compound; symmetry; theory; result
Cs4SbBr; C2/c, No. 15; r²SCAN+rVV10; "first-neighbor distance r(Cs–Br) 3.63 Å; first-neighbor distance r(Cs–Sb) 3.80 Å"
Ni2CoZr8; I4/mmm, No. 139; DFT (r2SCAN); "first-neighbor distance r(Zr–Co) 2.74 Å; first-neighbor distance r(Zr–Ni) 2.76 Å"
Pt9IrRh2; P4/mmm, No. 123; DFT (r2SCAN); "first-neighbor distance r(Ir–Pt) 2.76 Å; shortest Pt–Pt distance 2.76 Å; first-neighbor distance r(Rh–Pt) 2.76 Å"
Cd8Pt4Ca3; Fm-3m, No. 225; DFT (r2SCAN); "first-neighbor distance r(Pt–Cd) 2.77 Å; first-neighbor distance r(Ca–Pt) 2.87 Å"
Y6ScMg5; Immm; DFT (r2SCAN); "first-neighbor distance r(Y–Mg) 3.27 Å; first-neighbor distance r(Y–Sc) 3.32 Å"
Hf2Mg3Sc2; Cmmm, No. 65; DFT (r2SCAN); "shortest Hf–Hf distance 2.77 Å; shortest Mg–Mg distance 3.11 Å; shortest Sc–Sc distance 3.11 Å"
TiNb2Mo5; I4/mmm; DFT (r2SCAN); "shortest Mo–Mo distance 2.76 Å; first-neighbor distance r(Nb–Mo) 2.76 Å; first-neighbor distance r(Ti–Mo) 2.76 Å"
Na2PuO3; C2/c; r²SCAN+U; "first-neighbor distance r(Pu–O) 2.23 Å; first-neighbor distance r(Na–O) 2.38 Å"